| Crystal | Symmetry | System | Theory | Remark | Result |
|---|---|---|---|---|---|
| WO₃ | P2₁/c | Al atom occupying a W lattice site | r2SCAN | this charge state isn't settled | Al local moment for q = +2 (PAW sphere) 0.00 μB; Al local moment for q = 0 (PAW sphere) 0.00 μB |
| gas-phase reaction WF6 + Si(CH3)(OSiH3)3 → W(CH3)F5 + SiF(OSiH3)3 | - | second reactant: a molecular model of a methyl; surface modeled: a low-k organosilicate | transition-state theory with Eckart tunneling on ωB97M-V//ωB97X-D3(BJ) | not checked against measurements | log10 k_HPL at 100 °C (k in cm³/molecule/s) -46.6; log10 k_HPL at 200 °C (k in cm³/molecule/s) -40.2; log10 k_HPL at 300 °C (k in cm³/molecule/s) -36.0; log10 k_HPL at 400 °C (k in cm³/molecule/s) -33.0 |
| surface step CCHCHCCHCHC* + O* → CCHCHCCHCC* + OH* on the (211) face of rhodium | - | - | harmonic transition-state theory on optB88-vdW//rev-vdW-DF2 | the same calculation in rev-vdW-DF2 missed its lab check on barriers | log10 of the forward rate constant in site⁻¹ s⁻¹ at 200 °C and unit coverages -1.1; log10 of the forward rate constant in site⁻¹ s⁻¹ at 300 °C and unit coverages 1.4; log10 of the forward rate constant in site⁻¹ s⁻¹ at 400 °C and unit coverages 3.2; log₁₀(k_−1/s⁻¹), reverse step, per site with θ = 1 for each reacting adsorbate, T = 300 °C 6.2 |
| monoclinic HfO₂ | - | Ta interstitial, charge -2, spin 1/2, about C1 symmetry, nucleus: Hf with 7 O at 2.03 to 2.28 Å, 4.32 Å from the atom with the most spin | HSE06 | hardly checked against measurements for such a metal; this charge is never the stable one; the orbital term is left out, and may be large; the isotropic part lacks core polarization | smallest-magnitude principal value of the ¹⁷⁷Hf hyperfine tensor 13.7 MHz; principal component of A(¹⁷⁷Hf) with the second-largest magnitude 13.8 MHz; ¹⁷⁷Hf principal hyperfine coupling constant (largest in magnitude) 15.1 MHz |
| free-standing 1T-ZrS₂ monolayer with As at the S site | - | - | HSE06 | such values missed their lab check | E(+1/+2) - E_VBM 0.68 eV; E_CBM - E(+1/+2) 1.38 eV; (+2/+1) charge transition level relative to the vacuum level -6.43 eV; E(-1/+1) - E_VBM 0.99 eV; E_CBM - E(-1/+1) 1.06 eV; (+1/-1) charge transition level relative to the vacuum level -6.12 eV |
| layer of adsorbed N(CH₃)₂ on Si-terminated C49 TiSi₂(021) (lattice parameters a < c < b) | - | 1.36 nm² cell | optB88-vdW//rev-vdW-DF2 | not checked against measurements; the surface itself rearranges; may be far too high, as forms that rebuild the surface were set aside | mean formation energy per adsorbate at 6.6 per nm², referenced to CH₄(g), NH₃(g) and H₂(g) 1.81 eV; mean formation energy per adsorbate at 7.4 per nm², referenced to CH₄(g), NH₃(g) and H₂(g) 2.16 eV |
| In-Ga-Zn oxide (amorphous, 4:2:3 metal atomic ratio) | - | Ga atom (bonded to 4 O; 3.29 Å from the defect) at an O vacancy holding one H (charge -1; as H on metal; the missing O was bonded to 2 In and 2 Ga; nearest metals In at 1.5 Å, Zn at 1.7 Å, In at 2.3 Å, Ga at 2.8 Å and Ga at 3.7 Å) | LAK on r²SCAN geometries | such values missed their lab check; a learned potential made the glass; metals trap two of the electrons, and in HSE06 such forms are almost never as stable as charge +1 | ⁷¹Ga QCC (C_Q) -5.7 MHz |
| tr6-CaSi₂ | - | (10-10) top surface, current in that plane and perpendicular to [-12-10], single crystal with fully diffuse surfaces | r²SCAN + a Boltzmann size-effect model | not checked against measurements; its bulk resistivity comes from a calculation that missed its lab check | ρ_film (5 nm, 295 K) 59.0 micro-ohm cm; ρ_film (10 nm, 295 K) 44.4 micro-ohm cm; ρ_film (20 nm, 295 K) 36.2 micro-ohm cm |
| amorphous Si₃N₄ with 4.3 NH₂ and 4.3 NH per 100 Å² of surface | - | inhibitor layer of ethanethiol (bound by EtSH + NH2* → C2H5S* + NH3), 1.16 nm² cell, 0.9 molecules per nm² | r²SCAN+rVV10 | one patch of a glass that a learned potential made; the slab has a lower form; this layer may not form | fractional coverage based on van der Waals radii 0.21; largest opening diameter 9.6 Å; average adsorbate height above the surface (to the top atom of each molecule) 2.0 Å |
| one Pd atom on defect-free freestanding single-layer 1H-MoSe₂ | - | - | RPBE on r²SCAN+rVV10 geometries | the same calculation in r2SCAN+rVV10 missed its lab check | E_bind at the most favourable binding site, free-atom reference, positive when bound 1.39 eV; transition-state energy for penetration relative to the free atom 2.39 eV |
| AlMe2Cl adsorbed on diamond(100)-(2×1), with one H on each dimer atom | - | coverage 0.99 per nm², intact | RPA@PBEsol//r²SCAN+rVV10 | not checked against measurements; counts from the monomer, though the vapour can be largely dimers | E_ads (negative for stable adsorption) -0.30 eV |
| amorphous Al₂O₃ slab terminated by 7.2 F per nm² | - | tricarbonyl(trimethylenemethane)ruthenium adsorbed, 1.11 nm² cell | r²SCAN+rVV10 | not checked against measurements; one patch of a glass that a learned potential made; the slab has a lower form | molecular adsorption energy, E(surface + molecule) − E(surface) − E(molecule) -1.11 eV |
| amorphous InGaZnO₄ generated with a cooling rate of 270 K/ps | - | H atom (neighbours Zn at 1.74 Å (which has 4 O), In at 2.06 Å (5 O); nearest O at 2.33 and 2.42 Å) with the most spin in its sphere at interstitial H (charge 0; as H on metal; nearest metals Zn at 1.7 Å, In at 2.1 Å, Ga at 2.7 Å, Zn at 2.8 Å and Ga at 3.0 Å) | LAK on r²SCAN geometries | a learned potential made the glass; the structure isn't a minimum in HSE06; this form is never the stable one in HSE06 | s-orbital spin population in the atom's PAW sphere 0.182 electrons |
| Nb₃S₄ | P6₃/m | r2SCAN structure | PBEsol + Boltzmann transport with a constant relaxation time | the same calculation in r2SCAN missed its lab check on Hall coefficients for a constant mean free path; the mean Hall coefficient's sign depends on the scattering that is assumed; so anisotropic that a polycrystal's value can lie far from the mean | low-field Hall coefficient R0 for H ∥ a at T = 295 K -5.07 ×10⁻¹⁰ m³/C; RH (ordinary, B → 0, B ∥ c, T = 295 K, negative if electron-like) -0.206 ×10⁻¹⁰ m³/C; ordinary RH at 295 K (low-field limit, directional average, negative if electron-like) -3.44 ×10⁻¹⁰ m³/C |
| gas-phase release of a singly charged chlorine cation from CuFCl⁺ to form CuF | - | - | ωB97M-V//ωB97X-D3(BJ) | not checked against measurements; the double hybrid and the other functionals disagree; a ground state's spin is unsure | E_diss at 0 K 4.23 eV |
| ferroelectric TaLiO₃ | R3c | Si atom occupying a Li lattice site | DD-RSH-CAM | - | 0–0 transition energy for hole capture starting from charge state +2 5.82 eV; lattice reorganization energy λ (h⁺ capture, initial q = +2) 0.63 eV; avg. phonon energy (h⁺ capture at q = +2) 97 meV; lower limit on the Huang–Rhys factor for hole capture by a center of charge +2 6.5; classical barrier for nonradiative hole capture in charge state +2 10.65 eV; PL peak position for radiative hole capture by the +2 charge state 5.19 eV |
| Al | Fm-3m | vacancy-assisted diffusion of substitutional In on Al sites, path: the lowest for long-range travel | PBEsol | this method missed its lab check | lowest principal value of the migration dipole tensor, P_saddle − ⟨P_ground⟩ with the ground state averaged over its orientations (positive when it dilates the lattice) -0.3 eV; intermediate principal value of the saddle-point elastic dipole tensor relative to the orientation-averaged ground state (positive = expansive) 1.1 eV; max. principal value of the migration dipole tensor, transition state minus orientational average of the ground state (> 0 for expansion) 4.9 eV |
| Si-I | - | C interstitial complexed with a substitutional Te dopant, charge +2, C1 symmetry, local vibrational mode: the 2nd highest of 5 | HSE06 at r²SCAN's lattice | - | ω_harm (64-site cell, 1 k-point) 730 cm^-1 |
| gaseous InMe3(OH2) | - | name: aquatrimethylindium | binary-encounter-Bethe (BEB) theory on Hartree-Fock orbitals with an ωB97M-V threshold | not checked against measurements | maximum total EI cross section 16.1 Å²; electron energy at which the ionization cross section peaks 75 eV |
| gas-phase dissociative electron attachment e⁻ + AlMe2(NMe3) → AlMe2⁻ + NMe3 | - | - | r²SCAN-D4//ωB97X-D3(BJ) | not checked against measurements | minimum energy thermochemically required for the reaction at 0 K 0.31 eV |
| gas-phase ion-pair formation e⁻ + Me2CO → CH3CO⁺ + CH3⁻ + e⁻ | - | parent molecule: acetone | r²SCAN-D4//ωB97X-D3(BJ) | not checked against measurements | minimum energy thermochemically required for the reaction at 0 K 10.49 eV |
| gas-phase dissociative ionization e⁻ + SiH2(OEt)2 → SiH2(OEt)⁺ + OEt + 2 e⁻ | - | - | PBE0-D3(BJ)//ωB97X-D3(BJ) | not checked against measurements; a structure keeps a stray imaginary mode | minimum energy thermochemically required for the reaction at 0 K 11.69 eV |
| bare (110) face of tungsten | - | reaction Mo(MeCp)(CO)2(NO) → O* + C8H7MoNO2* (Mo(MeCp)(CO)2(NO) = dicarbonyl(methylcyclopentadienyl)(nitrosyl)molybdenum) at a full inhibitor layer of acetylacetone (enol) (bound by Hacac → C5H7O2* + ½ H2; 2.7 per nm²), 1.48 nm² cell, gas at 10 Pa | transition-state theory on optB88-vdW//r²SCAN+rVV10 | not checked against measurements; a spectator ligand has slipped on or left its metal; from a constrained structure, not a true saddle; the top may be a constrained point on the way into the layer; with estimated vibrations | decadic logarithm of the reverse reaction rate constant, k in s⁻¹, at 250 °C -2.7 |
| gas-phase DEA reaction CH₂FCF₂ + e⁻ → C₂HF₃ + H⁻ | - | parent molecule: 1,1,2-trifluoroethyl radical | CCSD(T)//ωB97X-D3(BJ) | not checked against measurements | minimum energy thermochemically required for the reaction at 0 K 1.09 eV |
| ordered Hf₀.₅Zr₀.₅O₂ | Pc | native O interstitial complexed with a W atom occupying a Hf lattice site, polar orthorhombic phase, Hf and Zr in alternate (001) planes, charge 0, on the O site with 2 Hf at 2.04 to 2.13 Å and 1 Zr at 2.17 Å | r2SCAN | - | O Bader charge (mean of 2 atoms, 3.0 Å from defect centre) -1.33 e; net Bader charge of one oxygen atom located 3.1 Å from the centre of the defect -1.30 e; net Bader charge of one oxygen atom located 3.2 Å from the centre of the defect -1.24 e; Zr Bader charge (mean of 2 atoms, 3.3 Å from defect centre) 2.67 e; net Bader charge of one oxygen atom located 3.4 Å from the centre of the defect -1.29 e; net Bader charge of one oxygen atom located 3.6 Å from the centre of the defect -1.33 e |
| Y-doped, O-deficient tetragonal HfO₂ (P42/nmc) with Y on 6.25% of cation sites and compensating vacancies on 1.56% of O sites | - | clamped to the polar phase's (001) plane at +2% biaxial strain, in its own lowest orientation, one quasi-random Hf30Y2O63 cell | LDA | not checked against measurements; the tetragonal cell is distorted, and is tetragonal only on average | direction-averaged optical permittivity 4.96 |
| CO-covered Mo/N-terminated β-Mo₂N(001) surface | - | 1.08 nm² cell | RPBE//rev-vdW-DF2 | not checked against measurements | mean energy of adsorption per adsorbed species at 0.9 nm⁻² (more negative = stronger binding, zero = unbound) -1.38 eV; mean energy of adsorption per adsorbed species at 3.7 nm⁻² (more negative = stronger binding, zero = unbound) -1.19 eV; mean energy of adsorption per adsorbed species at 5.6 nm⁻² (more negative = stronger binding, zero = unbound) -0.93 eV; mean energy of adsorption per adsorbed species at 9.3 nm⁻² (more negative = stronger binding, zero = unbound) -1.09 eV; mean energy of adsorption per adsorbed species at 11.1 nm⁻² (more negative = stronger binding, zero = unbound) -0.97 eV; mean energy of adsorption per adsorbed species at 12.0 nm⁻² (more negative = stronger binding, zero = unbound) -0.79 eV |
| Ge | Fd-3m | PKA on the Ge sublattice, bonded to 4 Ge, 144-atom cell at 0 K, kicked about 3° off [100], 52° from pointing at a bonded neighbour, on a line that passes 1.9 Å from the Ge atom 1.5 Å ahead | r²SCAN molecular dynamics | - | maximum displacement of the primary knock-on atom after a recoil of 6.91 eV 1.67 Å; maximum displacement of the primary knock-on atom after a recoil of 8.29 eV 2.36 Å; maximum displacement of the primary knock-on atom after a recoil of 9.95 eV 3.05 Å; maximum displacement of the primary knock-on atom after a recoil of 11.9 eV 3.45 Å; maximum displacement of the primary knock-on atom after a recoil of 14.3 eV 3.79 Å; maximum displacement of the primary knock-on atom after a recoil of 15.7 eV 4.37 Å |
| NH₂* → NH* + H* on Ru(0001) at a NH precoverage of 5.9 nm⁻² | - | 1.02 nm² cell | harmonic transition-state theory on rev-vdW-DF2 | this method missed its lab check on clean surfaces' barriers; the layer rearranges into a lower form than its reference; counts from the reactant's rearranged layer | 200 °C forward rate constant, log10(k/s⁻¹) 4.8; 300 °C forward rate constant, log10(k/s⁻¹) 6.3; 400 °C forward rate constant, log10(k/s⁻¹) 7.3 |
| the aqueous cleavage of the Ge-H bond of Ge(GeH3)2(OH)-H (a cluster model of germanium) by HF | - | 3 further explicit waters, etchant at 1 mol/L, direct path with no adduct | ωB97M-V/SMD//B3LYP-D4 | this method missed its lab check | Gibbs free energy of association of the separated reactants into the reactant complex at 25 °C 19.0 kJ/mol; Gibbs energy of activation Δ‡G from separated reactants (germanium–fluorine bond formation, germanium–hydrogen bond cleavage and hydrogen transfer, T = 25 °C) 125.9 kJ/mol; free energy of the product complex with respect to the isolated reactants at 25 °C -10.8 kJ/mol |
| gas-phase reaction In(NEtMe)3 → In(NEtMe)2 + NEtMe | - | - | a collision-limit estimate on CCSD(T)//PBE0-D3(BJ) | not checked against measurements | log10 k∞ (s⁻¹), upper bound, 200 °C -5.5; log10 k∞ (s⁻¹), upper bound, 300 °C -1.0; log10 k∞ (s⁻¹), upper bound, 400 °C 2.2 |
| loss of one H atom from adsorbed CH₃N(CH₂)CH₂CHN(CH₃)CH₃ to the Co/Si-terminated CoSi(100) surface, leaving CH₃N(CH₂)CH₂CHN(CH₂)CH₃* and H* | - | - | harmonic transition-state theory on r²SCAN+rVV10//rev-vdW-DF2 | the same calculation in rev-vdW-DF2 missed its lab check on barriers; the slab's lower magnetic state isn't used | 200 °C forward rate constant, log10(k/s⁻¹) 6.1; 300 °C forward rate constant, log10(k/s⁻¹) 7.4; 400 °C forward rate constant, log10(k/s⁻¹) 8.4; log₁₀(k_−1/s⁻¹), reverse step, per site with θ = 1 for each reacting adsorbate, T = 300 °C 10.1 |